Computed values

Formula, Space group, Method, Remark, Energy of mixing from Li3Sb and Li3As in the P63/mmc structure [meV/atom]
Li6SbAs, Amm2, PBE0, doubtful: it includes the strain energy of another functional's geometry, 10.52